With HSE06+D3(BJ), we obtain for Pt₃TeSe₂S₃ (No. 8) (remark: doubtful: it includes the strain energy of another functional's geometry) a mixing enthalpy with respect to Cm Pt₃TeS₅ and Cm Pt₃TeSe₅ of -2.554 meV atom⁻¹. Calculations on Pt3TeSe4S (Cm) with TM (remark: doubtful: it includes the strain energy of another functional's geometry) yield a mixing enthalpy with respect to Cm Pt₃TeS₅ and Cm Pt₃TeSe₅ of 2.646 meV atom⁻¹.